At the DFT (PBEsol) level, Bi4O7 in P-1 (+1.5% biaxial strain in the (100) plane) (remark: without LO-TO splitting) shows a highest zone-center phonon frequency of 607 cm⁻¹.

According to MACE-MPA-0 (machine-learned potential), ordered PbSe0.5Te0.5 in P-3m1 (remark: without LO-TO splitting) has a highest zone-center phonon frequency of 126 cm⁻¹.

According to PET-OMat-S+D3(BJ) (machine-learned potential), PtGe3S4Se2Te2 in P1 has a bulk modulus of 31 GPa.

According to r2SCAN+D3(BJ)-ATM, TiSnO4 in I41md has a highest zone-centre vibration of the computed cell of 786.7 cm⁻¹.

At the DFT (PBEsol) level, TiSiC2 in R3m (remark: without LO-TO splitting) shows a highest zone-center phonon frequency of 755 cm⁻¹.

According to PET-OMat-S (machine-learned potential), ZnN in F-43m has a formation energy of 0.56 eV per atom.

At the r2SCAN+D3(BJ)+SOC level, ordered Mg0.4Hg0.2Zn0.4Te in R3m shows a formation energy of -0.64 eV per atom.

At the hybrid DFT (HSE06) level, Nb2VMn3Al6 in Imm2 shows a volume of 13.4 Å³ per atom.